Calculated properties

| crystal | space group | case | functional | remark | result |
|---|---|---|---|---|---|
| monoclinic In3Ga3SSe5 | Cm, no. 8 | 2D slab, 1-layer | rVV10 | - | ionization potential 6.0 eV |
| NaCl-type strontium monoxide | - | Ag-on-Sr substitution, 1/16 substitution | SevenNet-l3i5 (machine-learned potential) | - | substitution energy 5.3 eV |
| tetragonal V5CrPd2 | P-4m2, no. 115 | - | PBEsol | - | volume 13 Å³ per atom |
| hexagonal V2CS | P63/mmc, no. 194 | Mg-on-vanadium substitution, 1/16 substitution | r2SCAN | - | density of states within about 0.4 eV of the Fermi level 0.612 states/eV per atom |
| tetragonal Ir2RhCo4Ni | P4/mmm, no. 123 | neutral Ir-site vacancy (next to 8 Co and 4 Rh), cell size N_atoms = 32 | PBEsol | - | mean outward shift of the defect site's first shell of neighbours -0.036 Å; largest shift of a host atom 0.067 Å |
| monoclinic HgB24P10As10Sb5 | C2, no. 5 | - | SOGGA | doubtful: the moment doesn't fit the electron count, so bands are partly filled on this k-mesh | largest spin moment on one atom 0.058 μB |
| Ta2Nb2C3 | - | (11-20)-cut slab, ca. 8 Å thick, in the ordered crystal's own setting, outermost Ta sites occupied by Ti | HSE06 | - | density of states within about 0.2 eV of the Fermi level 0.337 states/eV per atom |
| rhombohedral VTi3C3N | R3m, no. 160 | P-on-N substitution, 1/4 substitution | r2SCAN | - | density of states within about 0.4 eV of the Fermi level 0.329 states/eV per atom |
| tetragonal TaCu5 | P4/mmm, no. 123 | (101) surface plane, thickness t = 10.5 Å | HSE06 | - | density of states within about 0.2 eV of the Fermi level 0.400 states/eV per atom |
| anti-CdI2-type dititanium monoxide | - | - | PBEsol+DMFT | - | largest lasting moment of a d shell in the paramagnet 0.083 μB; largest instantaneous moment of a d shell 1.575 μB |
| Hf2N2O | P21/m | (010) surface, 6.8 Å film | r2SCAN | - | electron affinity 2.2 eV |
| tetragonal SrAu2Zn2 | I4/mmm, no. 139 | (100) surface plane, thickness t = 8.4 Å | OFR2 | doubtful | density of states within about 0.2 eV of the Fermi level 0.424 states/eV per atom |